DFT results

Task: estimate the rev-vdW-DF2//r2SCAN+rVV10 result for the reaction Hf(OiPr)4 → Hf(OiPr)3* + OiPr* (Hf(OiPr)4 = tetraisopropoxohafnium) at a full inhibitor layer of acetic acid (bound by AcOH → C2H3O2* + ½ H2; 7.4 per nm²), less one molecule per cell, on pristine W(110) (in-plane cell area 1.48 nm²) (remark: not checked against measurements; a higher saddle may lie on the way; the inhibitors move aside, over an unknown barrier).
Answer: ΔE_TS (vs. separated reactants) 3.34 eV, E_a from the adsorbed state 3.98 eV and transition-state destabilization by the inhibitor (positive if raised), inhibited minus uninhibited surface at their respective best sites 6.24 eV

Q: What does PBE0-D3(BJ) give for the gas-phase reaction MnCp(CO)2(N2) → MnCp(CO)2 + N2?
A: The Mn-L bond length in the reactant (L = leaving ligand, bound through N) is 1.845 Å, the total bond order to the leaving ligand (Wiberg-Mayer analysis) is 0.59, the relaxed stretching force constant of the bond being broken is 226 N/m, the net Bader charge on the leaving group in the reactant is -0.22 e and the unrelaxed electronic dissociation energy is 142 kJ mol⁻¹.

Task: estimate the r2SCAN result for Al on the Si site at the (131) twin boundary in C54 TiSi₂ (occupying the Si site 0.5 Å away from the GB plane, solute areal density 1/(0.73 nm²), shortest axis a, longest axis c) (remark: not checked against measurements).
Answer: energy of the segregated solute minus that of the solute on a substitutional site in bulk TiSi₂ -0.21 eV

Task: estimate the HSE06 result for LaAuCd (#189) (after r2SCAN structural relaxation).
Answer: ballistic conductance per unit area across the (0001) plane 0.574 ×10¹⁵ S/m², ballistic conductance per unit area across the (101̄0) plane 0.400 ×10¹⁵ S/m², ballistic conductance per unit area across the (112̄0) plane 0.399 ×10¹⁵ S/m² and ballistic conductance per unit area across the (101̄1) plane 0.557 ×10¹⁵ S/m²

Q: What does BEEF-vdW on rev-vdW-DF2 geometries give for an ordered monolayer of the thiol C11H24OS (R-SH → RS* + H*, R = 11-hydroxyundecyl, H* on a surface anion) on HfO₂(1̄11) (monoclinic, clean surface) (areal density 2.29 nm⁻², 1-molecule supercell) (remark: this kind of calculation missed its lab check; such changes were mostly too negative)?
A: The change in work function after coating, taken as the vacuum-level step with band bending neglected is -1.31 eV.

Task: estimate the r2SCAN result for a Zn atom (bonded to 4 O and 1 H; to 5 O without the defect; 1.85 Å from the defect) at an O vacancy holding one H (charge -1; as H on metal; the missing O was bonded to 1 Ga and 3 Zn; nearest metals Ga at 1.6 Å, Zn at 1.6 Å, Ga at 2.0 Å, Ga at 3.2 Å and Ga at 3.3 Å) in a-InGaZnO (In:Ga:Zn = 1:3:2) (remark: such values missed their lab check; a learned potential made the glass; it may ionize in a larger cell; metals trap two of the electrons, and in HSE06 such forms are almost never as stable as charge +1).
Answer: nuclear quadrupole coupling constant C_Q of ⁶⁷Zn -27.1 MHz and quadrupolar asymmetry 0.42

Task: estimate the RPBE//r2SCAN+rVV10 result for the reaction O-H* + SiMe3(NMe2) → O-SiMe3* + HNMe2 (first ligand exchange) on SiO₂(101) surface (α-cristobalite) bearing 4.9 OH/nm² as single silanols (in-plane supercell area 1.63 nm²) (remark: r2SCAN+rVV10 missed its lab check on barriers).
Answer: activation barrier from the adsorbed state 0.86 eV, relative energy of the transition state (zero = separated reactants) 0.84 eV, reverse barrier height with respect to the products in their adsorbed state 1.70 eV and maximum uphill energy along the full pathway through desorption, from any state to any later one 0.86 eV

Q: What does harmonic transition-state theory on r2SCAN+rVV10//rev-vdW-DF2 give for bond cleavage in CH₂OH* yielding CH₂* and OH* on a hexagonal MoSi₂(101̄1) surface terminated by Si atoms (remark: the same calculation in rev-vdW-DF2 missed its lab check on barriers; the surface itself rearranges)?
A: The log10(k_f/s⁻¹) at 200 °C is 5.2, the log10(k_f/s⁻¹) at 300 °C is 6.7 and the log10(k_f/s⁻¹) at 400 °C is 7.7.

Q: What does HSE06-D3(BJ)//r2SCAN+rVV10 give for the etch step (*Si)SnF3 + HF(g) → *SiH + SnF4(g) (HF breaking the last Sn-Si back bond; once the site has reacted with 2 F2; Sn in place of the reacting Si atom) on Si(100)-(2×1), with one F on each dimer atom (1.18 nm² cell) (remark: not checked against measurements)?
A: The energy change on adsorption of the intact reactant (negative if bound) is -0.34 eV.

Task: estimate the RPBE result for a Ge dangling bond (backed by two Si and one Ge) near the interface of SiO2 on relaxed Si0.25Ge0.75(001) (1.4 Å into the Si0.25Ge0.75 from interface 1, total charge 0, reaction: Ge• + H2 → Ge-H + H) (remark: one path at one site in one model; the released atom ends up bonded, not free; the same calculation in HSE06 missed its lab check).
Answer: activation energy of the forward reaction 1.49 eV

Q: What does PBEsol on HSE06 geometries give for a vacancy of O in HfSiO4 (I41/amd) (charge -1, spin 1/2, about Cs symmetry, nucleus: Hf with 7 O at 2.11 to 2.26 Å, 3.36 Å from the atom with the most spin) (remark: this charge is never the stable one)?
A: The Voronoi spin population of the atom is 0.216 electrons.

Q: What does transition-state theory on optB88-vdW//r2SCAN+rVV10 give for tricarbonyl(cycloheptatriene)molybdenum adsorbed on a full inhibitor layer of trimethoxy(propyl)silane (bound by Si(nPr)(OMe)3 → SiC5H13O2* + CH2O* + ½ H2; 2.0 per nm²) on pristine Mo(110) (in-plane cell area 1.54 nm²) (remark: not checked against measurements; it binds more strongly between the inhibitors; with estimated vibrations)?
A: The E_a(molecular desorption, 250 °C) in the Arrhenius rate law is 0.82 eV, the log10 of the rate constant for non-dissociative desorption in s⁻¹ at 150 °C is 8.1, the log10 of the rate constant for non-dissociative desorption in s⁻¹ at 250 °C is 10.0 and the log10 of the rate constant for non-dissociative desorption in s⁻¹ at 350 °C is 11.3.

Q: What does binary-encounter-Bethe (BEB) theory on Hartree-Fock orbitals with an ωB97M-V threshold give for gaseous ZnCl(NMe2) (name: chloro(dimethylamido)zinc) (remark: not checked against measurements)?
A: The total cross section for ionization by electron impact at 10 eV is 0.341 Å², the total cross section for ionization by electron impact at 12 eV is 0.683 Å², the total cross section for ionization by electron impact at 15 eV is 2.00 Å², the total cross section for ionization by electron impact at 20 eV is 4.84 Å², the total cross section for ionization by electron impact at 30 eV is 8.96 Å² and the total cross section for ionization by electron impact at 50 eV is 12.5 Å².

Task: estimate the optB88-vdW//rev-vdW-DF2 result for Ir(CH₂CHCH₂)(CH₂CCH₂)* → Ir(CH₂CHCH₂)* + CH₂CCH₂* on Ir(111) (remark: the same calculation in rev-vdW-DF2 missed its lab check).
Answer: E_a from the adsorbed reactant 0.35 eV

Task: estimate the r2SCAN ΔSCF on HSE06 geometries result for an O atom (bonded to 1 C at 1.39 Å and 1 Si at 1.64 Å with an angle of 104°; bonded to the added C; 2.0 Å into the amorphous SiO2 from the interface at the C face (000-1) of 4H-SiC) at interstitial C (charge -1; spin moment 1 μB; 1.8 Å into the amorphous SiO2 from the interface at the C face (000-1) of 4H-SiC) in a stack of SiO₂ on 4H-SiC(0001) and (000-1) (remark: atoms' shifts narrowly missed their lab check; one small model of the interface; the mean of any spin-split line).
Answer: E_B(O 1s, with defect) − E_B(O 1s, same atom without defect) -0.76 eV

Q: What does B2GP-PLYP-D3(BJ)//ωB97X-D3(BJ) give for the gas-phase dissociative ionization e⁻ + Me2S → CH3SCH2 + H⁺ + 2 e⁻ (parent molecule: dimethyl sulfide) (remark: not checked against measurements)?
A: The thermodynamic energy threshold E_thr at 0 K is 17.45 eV.

Q: What does r2SCAN give for the C11b MoSi2(110) / C11b WSi2(110) junction (bottom-to-top order, ≤0.2% strain, close-packed directions aligned) (remark: an idealized interface)?
A: The bottom MoSi₂ net charge per area (Bader partitioning) is 0.1 e/nm² and the areal net Bader charge of the upper WSi₂ is -0.1 e/nm².

Q: What does PBE0-D3(BJ)/SMD//B3LYP-D4 give for Si-O bond breaking by HF₂⁻ (aqueous, SiO_xN_y cluster model SiF₃-OSi(NH₂)₃) (extra explicit waters: 3, etchant: 1 M, mechanism: associative) (remark: this method missed its lab check; no saddle was found, so a constrained structure stands in for it)?
A: The ΔG_TS1 referenced to the separate reactants (Si–O bond making and H transfer, T = 25 °C) is 28.5 kJ mol⁻¹.

Q: What does HISS give for oxygen vacancy with incorporated nitrogen near the interface between amorphous HfO₂ and the amorphous In₃GaZn₂O₈ beneath it (z = 6.4 Å into amorphous In₃GaZn₂O₈, with z = 0 at interface 1) (remark: one site in one model; a metastable level in HSE06; the glass itself may hold the carrier; includes a wider rearrangement of the stack; the same calculation in HSE06 missed its lab check)?
A: The (+2/+1) charge transition level above the VBM of amorphous In₃GaZn₂O₈ is 3.04 eV.

Task: estimate the harmonic transition-state theory on r2SCAN+rVV10//rev-vdW-DF2 result for the W(CH₃)* → W* + CH₃* step on silicon-terminated tetragonal WSi₂(112) (remark: the same calculation in rev-vdW-DF2 missed its lab check on barriers; the saddle has no imaginary mode on a rigid slab; an earlier saddle may be higher).
Answer: log10(k_f/s⁻¹) at 200 °C 7.3, log10(k_f/s⁻¹) at 300 °C 8.1, log10(k_f/s⁻¹) at 400 °C 8.6 and log10 of the reverse rate coefficient in s⁻¹ per surface site at 300 °C, for unit coverages of the reacting species 9.6

Task: estimate the r2SCAN result for the coincidence interface of Cu(111) with W(110) (commensurate 10:8 supercell, rotated 5.3°, with W strained -0.3%/-2.3%) (remark: an idealized interface).
Answer: shortest Cu-W distance across the interface 2.62 Å

Q: What does optB88-vdW//rev-vdW-DF2 give for Ru(CH₂)/Ru(0001) (remark: the same calculation in rev-vdW-DF2 missed its lab check)?
A: The formation energy relative to Ru(s), CH₄(g) and H₂(g) is 1.90 eV.

Q: What does HSE06 ΔSCF on r2SCAN+rVV10 geometries give for an O atom (bonded to C, and to Al of the surface) of intact adsorbed MeCHO on amorphous Al₂O₃ with 7.2 OH groups/nm² (adsorbate coverage of 0.90 per nm²) (remark: not checked against measurements; one small patch, and a learned potential made the glass; the surface is metastable, as it has a lower form; at best metastable, as a reacted form is lower; less sure, as electrons probably drifted into a level that the hole pulls down)?
A: The core-level O 1s binding-energy shift (relative to O bonded to C in gaseous MeCHO) is 0.49 eV.

Task: estimate the CCSD(T)//ωB97X-D3(BJ) result for the gas-phase dissociative ionization e⁻ + AgCl(CNMe) → Ag(CNMe)⁺ + Cl + 2 e⁻ (CNMe: methyl isocyanide) (remark: not checked against measurements).
Answer: thermodynamic energy threshold E_thr at 0 K 9.97 eV